zirconium trialuminide (P63/mmc, No. 194) (partner: Mg(0001)) was studied in r2SCAN+rVV10, where its r2SCAN+rVV10 work of adhesion W_ad with Mg(0001) equals 1.70 J/m².